First-principles data

Q: What does PBEsol give for an isolated sheet of WMoS$_2$Se$_2$ (ε$_{biax}$ = +0.8% in plane)?
A: The valence band maximum below the vacuum level is 5.55 eV.